{"formula": "CuAuCa2", "sg": "No. 123", "case": "neutral missing Ca atom (VCa), 32-atom cell", "xc": "BEEF-vdW", "density of states within about 0.4 eV of the Fermi energy [states/eV per atom]": 0.636}
{"formula": "Zn2Ti3N", "sg": "No. 213", "case": "neutral H in an interstitial position (H(i)), 24-atom cell", "xc": "DFT (PBEsol)", "density of states within about 0.4 eV of the Fermi energy [states/eV per atom]": 0.824}
{"formula": "PbMg2S3", "sg": "No. 164", "case": "(11-20) face, 9.5 Å film", "xc": "HSE06 hybrid DFT", "surface formation energy [J/m2]": 0.7}
{"formula": "PdMoTiHf", "sg": "No. 99", "case": "neutral Hf on the Pd site (HfPd), 32-atom cell, from the pure elements", "xc": "DFT (PBEsol)", "formation enthalpy [eV]": 2.1}
{"formula": "MgYAuCu", "case": "(110) film, about 7 Å thick, with Pd for the outermost Au", "xc": "r2SCAN meta-GGA", "remark": "doubtful", "work function φ [eV]": 3.4}
{"formula": "HgCdSSe", "sg": "No. 156", "case": "(11-20) face, 8.5 Å film", "xc": "DFT-LDA", "electron affinity χ [eV]": 4.4}
{"formula": "RaF2", "sg": "Fm-3m", "case": "(110) surface, 11.2 Å film", "xc": "r2SCAN+D4+SOC", "surface formation energy [J/m2]": 0.5}
{"formula": "Cu7Ag", "sg": "No. 139", "xc": "r2SCAN meta-GGA", "atomic volume [A^3/atom]": 12}
{"formula": "Nb3Ca2SrO9", "sg": "No. 164", "xc": "r2SCAN meta-GGA", "remark": "doubtful: the cell and its end members may not have kept one structure", "formation energy referenced to the Pm-3m phases of SrNbO3 and CaNbO3 [meV/atom]": 0.368}
{"formula": "Ga2AgNaS4", "sg": "No. 82", "case": "neutral missing Ga atom (VGa) (site 2 of 2), 32-atom cell", "xc": "HSE06 hybrid DFT", "calculated largest energy gap near the Fermi level [eV]": 2.241, "calculated HOMO-LUMO gap [eV]": 0.000, "total spin magnetic moment of the cell [μB]": 3, "maximum local spin moment [μB]": 0.274}
{"formula": "Sn2SiGeN4", "sg": "No. 8", "xc": "r2SCAN+D3(BJ)", "average electron effective mass [mₑ]": 0.29}
{"formula": "Ba3PdSn3", "sg": "P-1", "case": "neutral Pd vacancy, 28-atom cell", "xc": "HSE06 hybrid DFT", "density of states within about 0.4 eV of the Fermi energy [states/eV per atom]": 0.418}
{"formula": "SrZnGa", "sg": "Imm2", "case": "(010) surface, 11.3 Å film", "xc": "r2SCAN+SOC", "remark": "doubtful", "density of states within about 0.2 eV of the Fermi energy [states/eV per atom]": 0.410}
{"formula": "Nb3Ti", "sg": "No. 123", "case": "Sc dopant on a Nb site (ScNb) (next to 4 Nb and 4 Ti), 16.7% Sc", "xc": "MS-B86bl", "density of states within about 0.4 eV of the Fermi energy [states/eV per atom]": 1.468}
{"formula": "Ta2Nb2CN", "sg": "P3m1", "case": "(11-20) surface, 6.2 Å film", "xc": "HISS", "work function φ [eV]": 3.3}
{"formula": "Ga4Ni2CoCa", "sg": "No. 166", "case": "(11-20) face, 4.0 Å film", "xc": "r2SCAN meta-GGA", "surface formation energy [J/m2]": 1.3}